* ThCr2Si2-type ScCo2Si2: r²SCAN, from the optical spectrum Drude plasma energy ħω_p 4.13 eV
* Cu1 Pt7 Sc4 Zr4 (space group P-43m, #215): r²SCAN, from the optical spectrum Drude plasma energy ħω_p 5.23 eV